{"compound": "interstitial H near the interface of Al2O3 on Si(001)", "system": "0.8 Å into the amorphous Al2O3 from interface 2, the lower (001) face of Si against Al2O3, bonded to 1 O at charge +1, bonded to 1 Si at charge -1", "method": "HSE06", "remark": "one site in one model; one charge is only metastable; the defect moves or rebonds away from this site; this method missed its lab check; includes rebonding", "vertical charge transition level above the Si VBM (charge 0 → +1) [eV]": -0.07, "Franck-Condon relaxation energy in charge state +1 after the vertical transition from 0 [eV]": 1.37, "configuration-coordinate difference ΔQ between the +1 and 0 charge states [amu^½ Å]": 4.0}
{"compound": "gaseous Co(CH3NC(CH2)NCH3)(Me-amd)", "system": "Me-amd: N,N'-dimethylacetamidinate", "method": "ωB97M-V//ωB97X-D3(BJ)", "remark": "a ground state's spin is unsure", "energy of the triplet relative to the quintet [kJ/mol]": 4.9}
{"compound": "bare monoclinic HfO2(001)", "system": "surface O atom (bonded to 2 Hf, and to Si of the adsorbate; 0.3 Å above the adsorbate-free surface's top heavy atom) beside reacted Si2Cl6 (split into Cl4Si2 (on O) and 2 × Cl (on Hf)), coverage 0.95 per nm²", "method": "HSE06 ΔSCF on r²SCAN+rVV10 geometries", "remark": "its lab check passed, but had no case like this; the surface is metastable, as it has a lower form; other products may be lower", "O 1s binding energy (referenced to the vacuum level of the adsorbate-free surface, calibrated to one measured line) [eV]": 536.67, "O 1s binding energy shift relative to the substrate peak [eV]": 0.62}
{"compound": "zinc-blende GaAs", "space_group": "No. 216", "system": "Sn(Ga)-v(As) complex, M_tot = 0 μ_B at q = 0, M_tot = 1 μ_B at q = -1", "method": "HSE06", "remark": "the same atoms are lower as another defect; such energies were too low in their lab check", "E_opt (vertical), electron photoionization to the conduction band from charge -1 [eV]": 0.57, "Eem for hole capture at q = -1 (vertical, if radiative) [eV]": 0.78}
{"compound": "4H-SiC", "system": "F(C)-Ga(Si) complex, 4H polytype, charge +1, spin 1/2, on the hexagonal site of Si and the quasi-cubic site of C, about C1 symmetry, nucleus: Si with 4 C at 1.88 to 1.89 Å, 2.91 Å from the atom with the most spin", "method": "PBEsol on HSE06 geometries", "remark": "this charge is never the stable one; the isotropic part lacks core polarization", "²⁹Si isotropic hyperfine coupling constant [MHz]": -29.0, "anisotropic part b of the silicon-29 hyperfine interaction (where A∥ = a + 2b) [MHz]": -1.68}
{"compound": "near-interface V_O–H complex for Hf₀.₅Zr₀.₅O₂/SiO₂ on Si(001)", "system": "at 0.1 Å from interface 2 into a-Hf₀.₅Zr₀.₅O₂ (first SiO₂/a-Hf₀.₅Zr₀.₅O₂ interface)", "method": "HSE06", "remark": "one site in one model; the defect moves or rebonds away from this site; includes a wider rearrangement of the stack; a lower structure may be missing; the passivant doesn't stay bonded at the defect; its depth differs with its charge; not checked against measurements", "H detachment energy to a free atom (electron chemical potential at the Si valence band top, positive if bound) [eV]": 2.46, "energy required to remove H as a free atom with EF at the center of the Si bandgap [eV]": 1.89}
{"compound": "dissociation of adsorbed Al(N(CH₃)₂)3Cl into adsorbed Al(N(CH₃)₂)3 and Cl on Al-terminated NiAl(100)", "method": "r²SCAN+rVV10//rev-vdW-DF2", "remark": "the same calculation in rev-vdW-DF2 missed its lab check; DFT didn't follow the whole path", "activation energy (Ea) relative to the adsorbed reactant state [eV]": 0.54}
{"compound": "interstitial C close to the interface of a nitrided SiO₂ layer on 4H-SiC(11-20)", "system": "interface 2, site 0.9 Å inside 4H-SiC, bonding (1C, 2Si) at +2 and 4Si at -2", "method": "r2SCAN", "remark": "one site in one model; the defect moves or rebonds away from this site; not converged with the cell's size; the same calculation in HSE06 missed its lab check", "(0/-2) charge transition level above the VBM of 4H-SiC [eV]": 1.78}
{"compound": "amorphous In-Ga-Zn oxide (In:Ga:Zn = 5:1:6)", "system": "Zn atom (bonded to 4 O; to 5 O without the defect; 2.78 Å from the defect) at an O vacancy holding two H (charge 0; as two H on metals; the missing O was bonded to 1 In and 2 Zn; nearest metals Zn at 1.9 Å, In at 2.1 Å, Zn at 2.1 Å, Zn at 2.8 Å and Zn at 3.0 Å)", "method": "HSE06 on r²SCAN geometries", "remark": "such values missed their lab check; a learned potential made the glass; includes a lasting rearrangement of the glass", "C_Q(⁶⁷Zn) [MHz]": -24.4}
{"compound": "amorphous In-Zn-O with In:Zn = 1:5", "system": "O atom (bonded to 4 Zn; 3.10 Å from the defect) at an O vacancy (charge 0; the missing O was bonded to 4 Zn; nearest metals Zn at 1.6 Å, Zn at 1.7 Å, Zn at 1.8 Å, Zn at 2.5 Å and In at 3.0 Å)", "method": "r2SCAN", "remark": "not checked against measurements; a learned potential made the glass; it may ionize in a larger cell; with the core hole its sign may differ", "O 1s XPS binding energy shift (initial-state approximation) referenced to the mean of all O sites in the defect-free film [eV]": 0.22, "initial-state O 1s core-level binding energy shift relative to the same atom in the defect-free structure [eV]": -0.06}
{"compound": "reaction SiH₂I₂* → SiHI₂* + H* on Si-terminated tetragonal WSi₂(112) precovered with 9.6 CO per nm²", "system": "surface cell area 1.24 nm²", "method": "RPBE//rev-vdW-DF2", "remark": "the layer has a lower arrangement that the search missed; the surface itself rearranges; counts from the reactant's rearranged layer; the search may have missed a lower arrangement of the layer; may include a further rebuilding of the surface; the layer is metastable; only an estimate, as no saddle converged; it binds differently on the clean surface; the top lies below the separated reactants or products", "ETS(covered) − ETS(clean), both relative to the gas phase [eV]": 1.37}
{"compound": "amorphous Ga-Zn-O with Ga:Zn = 5:1", "system": "O atom (neighbours Ga at 1.81 Å (which has 4 O), Ga at 1.83 Å (4 O), Zn at 2.08 Å (5 O); 2.68 Å from the defect) at an O vacancy (charge 0; the missing O was bonded to 3 Ga; nearest metals Ga at 1.6 Å, Ga at 1.7 Å, Ga at 2.3 Å, Ga at 3.2 Å and Ga at 3.3 Å)", "method": "LAK on r²SCAN geometries", "remark": "such values missed their lab check; a learned potential made the glass; includes a lasting rearrangement of the glass; the sign means little, as η is near 1", "¹⁷O NMR quadrupolar coupling parameter C_Q [MHz]": 3.99, "quadrupole asymmetry parameter η": 0.95}
{"compound": "H/Si₀.₅Ge₀.₅(100)-(2×1) (1 H per dimer atom) + HF (4.9 nm⁻²)", "system": "recoil ejection of H from the surface, H atom 0.91 Å below the topmost atom, with 1 H-Ge bond to the surface, recoil along the outward surface normal, 1.22 nm² cell, 0 K", "method": "r²SCAN molecular dynamics", "remark": "not checked against measurements", "recoil ejection threshold [eV]": 3.77, "ratio of the recoil energy threshold to the removal energy with atoms held fixed": 1.10}
{"compound": "the reaction Co(iPr-amd)2* → Co(CH3CH(CH2)NC(CH3)NCH(CH3)CH3)(iPr-amd)* + H* on Co/Si-terminated CoSi(100) precovered with 5.1 Cl per nm²", "system": "1.56 nm² cell, iPr-amd: N,N'-diisopropylacetamidinate", "method": "rev-vdW-DF2", "remark": "this method missed its lab check on clean surfaces' barriers; the surface itself rearranges; the layer rearranges into a higher form than its reference, and a lower one may exist", "transition-state energy relative to the gas-phase reactant [eV]": -0.38}
{"compound": "antiparallel bilayer of GaSe-type InS sliding from AbbA BaaB to AbbA CbbC stacking", "system": "registry given bottom first, anions in caps", "method": "r²SCAN+rVV10", "lattice constant (fixed at the monolayer value) [angstrom]": 3.856}
{"compound": "W_n cluster (n = 2) on silylated α-cristobalite SiO₂(101) (OSiMe3 coverage 2.4 nm⁻², OH coverage 2.4 nm⁻²)", "system": "unreacted with the surface", "method": "rev-vdW-DF2", "remark": "the same calculation in r2SCAN+rVV10 missed its lab check; may include a change of the surface itself; an atom lies within the surface; rests on an intact structure that is metastable against reacting with the surface", "energy of the heaped or upright form relative to the flat-lying form [eV]": -0.18}
{"compound": "amorphous Ga-Zn-O with Ga:Zn = 1:2", "system": "O atom (bonded to 1 Ga and 3 Zn; 3.74 Å from the defect) at an O vacancy (charge +2; the missing O was bonded to 4 Zn; nearest metals Zn at 1.9 Å, Zn at 2.1 Å, Zn at 2.4 Å, Zn at 3.0 Å and Zn at 3.3 Å)", "method": "LAK on r²SCAN geometries", "remark": "such values missed their lab check; a learned potential made the glass", "¹⁷O NMR quadrupolar coupling parameter C_Q [MHz]": 3.27}
{"compound": "sixth transition state in the aqueous cleavage of the Si-O bond of SiF3-OSiH3 (a cluster model of SiO2) by NH2OH (by its O)", "system": "3 further explicit waters, etchant at 1 mol/L, associative path; at this point: Si-O breaks", "method": "ωB97M-V/SMD//B3LYP-D4", "WBI of the Si–O bond to the leaving group": 0.03, "central Si atomic charge (IAO) [e]": 2.00, "leaving-oxygen IAO charge [e]": -0.92}
{"compound": "N-vacancy defect near the interface between Al₂O₃ and Al₀.₂₅Ga₀.₇₅N(0001)", "system": "1.5 Å deep in Al₀.₂₅Ga₀.₇₅N, interface 1, Ga-face (0001) Al₀.₂₅Ga₀.₇₅N/Al₂O₃", "method": "TASK", "remark": "one site in one model; a metastable level in HSE06; the defect moves or rebonds away from this site; a lower state of another sort isn't counted; the same calculation in HSE06 missed its lab check", "trap energy ET − EV for the +3/+2 transition, with respect to the Al₀.₂₅Ga₀.₇₅N valence band [eV]": 1.17}
{"compound": "wurtzite AlN", "system": "W(Al) defect, charge -1, spin 2, about Cs symmetry, nucleus: Al with 4 N at 1.83 to 1.90 Å, 3.32 Å from the atom with the most spin, mean of 2 alike", "method": "r²SCAN on HSE06 geometries", "remark": "sensitive to the k-mesh", "quadrupole coupling constant CQ(²⁷Al) [MHz]": -3.53, "Voronoi atomic spin population ρ [electrons]": 0.023}
{"compound": "amorphous In-Ga-Zn oxide (In:Ga:Zn = 3:1:1)", "system": "O atom (bonded to 1 In and 2 Zn; 3.64 Å from the defect) at interstitial H (charge -1; as a hydroxyl; nearest metals Zn at 2.4 Å, In at 2.6 Å, Ga at 2.6 Å, In at 2.7 Å and In at 2.9 Å)", "method": "r2SCAN", "remark": "not checked against measurements; a learned potential made the glass; metals trap two of the electrons, and in HSE06 such forms are almost never as stable as charge +1; includes a lasting rearrangement of the glass; without the cell's charged background, about 0.2 eV higher per unit of positive charge; with the core hole its sign may differ", "O 1s XPS binding energy shift (initial-state approximation) referenced to the mean of all O sites in the defect-free film [eV]": -0.18, "initial-state O 1s core-level binding energy shift relative to the same atom in the defect-free structure [eV]": 0.14}
{"compound": "slab model of the monoclinic HfO₂ (111) surface (P21/c, free-standing, 6 cation layers)", "system": "clean surfaces, 2 Y substituting for Hf and 1 O vacancy per 49 Å² cell, dopants in the central layers", "method": "one-shot HSE06 on r²SCAN+rVV10 orbitals and geometries", "remark": "not checked against measurements; the k-mesh can miss a band edge", "ionisation energy I measured to the upper of the slab's two vacuum levels [eV]": 7.92, "surface ionization potential on the side where the vacuum level lies lower [eV]": 7.68, "depth of the conduction band minimum below the higher of the two surface vacuum levels [eV]": 2.73, "electron affinity of the surface with the lower vacuum level [eV]": 2.49, "calculated energy band gap (counting any surface states) [eV]": 5.2}
{"compound": "α-Ga2O3 (R-3c) with Mo on 1.56% of the Ga sites (6.5×10²⁰ cm⁻³)", "system": "periodic array of neutral dopants, at the undoped r2SCAN lattice, no spin-orbit coupling", "method": "r2SCAN", "remark": "not checked against measurements; other states lie between the host-like edges", "calculated HOMO–LUMO gap of the doped supercell over the sampled k-points [eV]": 0.738}
{"compound": "WO₂(OH)–OWO₂OH + H₃O⁺(aq) (W–O acid hydrolysis, WO₃ cluster model)", "system": "6 additional explicit water molecules, 1 M etchant, hydrolysis", "method": "ωB97M-V/C-PCM//B3LYP-D4", "remark": "this method missed its lab check; the metal has fewer neighbors than in many solids, so may react far more easily than its film; the metal may hold too few waters; ωB97M-V's barriers on metals are below measured ones; forms with a further bridge, which can be much lower, were left out", "Gibbs energy of activation at 25 °C taken as the largest increase from the reactants or any preceding minimum [kJ/mol]": 64.2, "per-bond log10 TST rate (rate in s⁻¹) for 1 M etchant at T = 25 °C": 1.5}